DFT-HSE06 gives a complex of a vacant Al site and substitutional Zn on the Al site in corundum (aluminum oxide) (ground-state structure at each charge state q) (remark: the supercell may bias an open shell's anisotropy; not checked against measurements) a dΔE_f/dε for (001) in-plane biaxial strain (positive in tension), q = -2, εF = 0 at the VBM of -402 meV/%, a strain derivative of the defect formation energy for uniaxial stress along [100] (tensile strain positive), charge state -2, EF at the VBM, minimum over defect orientations of -155 meV/% and a max. dE_f/dε over orientations (uniaxial stress ∥ [100], tensile ε > 0, q = -2, EF = E_VBM) of -117 meV/%.
DFT-HSE06 predicts that a complex of substitutional Sc on the Zr site and substitutional Cl on the O site in monoclinic zirconium dioxide (ground-state structure at each charge state q) (remark: the supercell may bias an open shell's anisotropy; unreliable, as a carrier is only weakly bound; not checked against measurements) has a dΔE_f/dε for (001) in-plane biaxial strain (positive in tension), q = -1, εF = 0 at the VBM of -233 meV/% and a rate of change of formation energy with axial tensile strain, stress applied along [100] only, charge -1, electron chemical potential at the valence band maximum of -68 meV/%.
DD-r²SCAN predicts that a complex of substitutional W on the Hf site and substitutional Mg on the Hf site in monoclinic hafnia (ground-state structure at each charge state q) (remark: the supercell may bias an open shell's anisotropy; not checked against measurements) has a dΔE_f/dε for (001) in-plane biaxial strain (positive in tension), q = -1, εF = 0 at the VBM of 89 meV/% and a rate of change of formation energy with axial tensile strain, stress applied along [100] only, charge -1, electron chemical potential at the valence band maximum of -15 meV/%.
DFT-r2SCAN gives a complex of substitutional Y on the Zr site and substitutional N on the O site in zirconium orthosilicate (I4₁/amd, #141) (ground-state structure at each charge state q) (remark: the pair may not be bound; the supercell may bias an open shell's anisotropy; not checked against measurements) a dΔE_f/dε for (001) in-plane biaxial strain (positive in tension), q = -1, εF = 0 at the VBM of -191 meV/%, a strain derivative of the defect formation energy for uniaxial stress along [100] (tensile strain positive), charge state -1, EF at the VBM, minimum over defect orientations of -113 meV/% and a max. dE_f/dε over orientations (uniaxial stress ∥ [100], tensile ε > 0, q = -1, EF = E_VBM) of -70 meV/%.
DD-r²SCAN gives Hg on Sn's site in rutile SnO2 (P42/mnm) (in its lowest form at each charge) (remark: the supercell may bias an open shell's anisotropy; not checked against measurements) a dΔE_f/dε for (001) in-plane biaxial strain (positive in tension), q = -1, εF = 0 at the VBM of -72 meV/% and a rate of change of formation energy with axial tensile strain, stress applied along [100] only, charge -1, electron chemical potential at the valence band maximum of -14 meV/%.
DD-r²SCAN gives a complex of substitutional N on the O site and substitutional Mg on the Si site in alpha-quartz silicon dioxide (P3₂21, #154) (ground-state structure at each charge state q) (remark: the supercell may bias an open shell's anisotropy; depends on the cell's size; not checked against measurements) a dΔE_f/dε for (001) in-plane biaxial strain (positive in tension), q = +1, εF = 0 at the VBM of -15 meV/%, a strain derivative of the defect formation energy for uniaxial stress along [100] (tensile strain positive), charge state +1, EF at the VBM, minimum over defect orientations of -16 meV/% and a max. dE_f/dε over orientations (uniaxial stress ∥ [100], tensile ε > 0, q = +1, EF = E_VBM) of 1 meV/%.
DFT-HSE06 predicts that Al on Mg's site next to B on Mg's site in MgO (Fm-3m) (in its lowest form at each charge) (remark: the supercell may bias an open shell's anisotropy; not checked against measurements) has a biaxial strain coefficient of the defect formation energy ((001) plane, tensile positive), lowest value over all orientations, charge state +1, Fermi energy at the valence-band edge of 24 meV/%, a (dE_f/dε_∥)_max over orientations, (001) biaxial strain, tension positive, q = +1, EF = E_VBM of 43 meV/%, a strain derivative of the defect formation energy for uniaxial stress along [110] (tensile strain positive), charge state +1, EF at the VBM, minimum over defect orientations of -32 meV/% and a max. dE_f/dε over orientations (uniaxial stress ∥ [110], tensile ε > 0, q = +1, EF = E_VBM) of 73 meV/%.
DFT-HSE06 predicts that a complex of substitutional N on the O site and substitutional B on the Si site in zircon-type hafnium orthosilicate (ground-state structure at each charge state q) (remark: the supercell may bias an open shell's anisotropy; not checked against measurements) has a dΔE_f/dε for (001) in-plane biaxial strain (positive in tension), q = -1, εF = 0 at the VBM of 42 meV/%, a strain derivative of the defect formation energy for uniaxial stress along [100] (tensile strain positive), charge state -1, EF at the VBM, minimum over defect orientations of -2 meV/% and a max. dE_f/dε over orientations (uniaxial stress ∥ [100], tensile ε > 0, q = -1, EF = E_VBM) of 43 meV/%.
DFT-HSE06 gives a complex of a vacant O site and substitutional Al on the Sc site in C-type scandia (ground-state structure at each charge state q) (remark: the supercell may bias an open shell's anisotropy; not checked against measurements) a biaxial strain coefficient of the defect formation energy ((001) plane, tensile positive), lowest value over all orientations, charge state +1, Fermi energy at the valence-band edge of 64 meV/%, a (dE_f/dε_∥)_max over orientations, (001) biaxial strain, tension positive, q = +1, EF = E_VBM of 113 meV/%, a strain derivative of the defect formation energy for uniaxial stress along [110] (tensile strain positive), charge state +1, EF at the VBM, minimum over defect orientations of 17 meV/% and a max. dE_f/dε over orientations (uniaxial stress ∥ [110], tensile ε > 0, q = +1, EF = E_VBM) of 66 meV/%.
DFT-r2SCAN predicts that substitutional Os on the Ge site in argutite (germania) (ground-state structure at each charge state q) (remark: the spin is unsure; the supercell may bias an open shell's anisotropy; not checked against measurements) has a dΔE_f/dε for (001) in-plane biaxial strain (positive in tension), q = +1, εF = 0 at the VBM of -74 meV/% and a rate of change of formation energy with axial tensile strain, stress applied along [100] only, charge +1, electron chemical potential at the valence band maximum of -20 meV/%.